At the r2SCAN meta-GGA level, SnNiSc (Pnma) shows an elastic constant C11 of 156 GPa, an elastic constant C12 of 54.1 GPa, an elastic constant C13 of 67.9 GPa, an elastic constant C22 of 176 GPa, an elastic constant C23 of 123 GPa and an elastic constant C33 of 181 GPa. At the r²SCAN+U level, NiFe2Ti3P6O24 (P1) shows a separation of the two highest valence bands in the VBM spin channel of 0.45 eV and a separation of the valence-band edges of the two spin channels of 0.89 eV. At the r2SCAN meta-GGA level, Ga3Au3Ca (P21/m) shows an average Ca Bader charge of 1.43 e, an average Au Bader charge of -0.89 e and an average Ga Bader charge of 0.42 e. According to r2SCAN meta-GGA, Hf3Ni4P4 (Immm) has a formation energy of -1.00 eV atom⁻¹. According to HSE06 hybrid DFT, CuLaBaSe3 (Pnma) has a calculated smallest direct band-gap energy E_g,dir of 1.66 eV and a bandgap calculated with spin–orbit coupling (SOC) of 1.63 eV. According to r²SCAN+rVV10, CuN3 (I41/amd) has a linear pressure coefficient of E_g of -85.1 meV/GPa, a calculated change in band gap per unit volumetric strain of 1.87 eV, a calculated V(∂E_g^dir/∂V) of 1.87 eV and a bulk modulus of 21.9 GPa. As measured, CuN3 (I41/a) has a bulk modulus of 23 GPa. According to r2SCAN meta-GGA, In5Ca6Ge (Cmmm) has a σ_abs/V for a small spherical nanoparticle in water at λ = 400–700 nm of 24 μm²/μm³ and a σ_abs/V for a small spherical nanoparticle in water at λ = 700–1350 nm of 4.9 μm²/μm³. At the r²SCAN+SOC level, Tl3F4 (R-3m) shows a spin-splitting energy ΔE (VB) of 0.00 meV, a coefficient α of the SOC-induced valence-band spin splitting of 0.00 eV Å, a spin-splitting energy ΔE (CB) of 0.00 meV and a spin-splitting parameter α of the conduction band of 0.00 eV Å. According to r2SCAN meta-GGA, Au2La6O (P21/c) has an interstitial electron count per f.u. of 0.16. At the r2SCAN meta-GGA level, Au3Er (Pmmn) shows an ε_1 at 633 nm of -9.6 and an imaginary part of the dielectric constant at a wavelength of 633 nm of 17. At the r2SCAN meta-GGA level, Mg2Sc6ON (Fm-3m) shows a formation energy of -1.13 eV atom⁻¹. At the HSE06 hybrid DFT level, perovskite ZnKF3 shows a calculated smallest direct band-gap energy E_g,dir of 8.07 eV and a bandgap calculated with spin–orbit coupling (SOC) of 6.35 eV.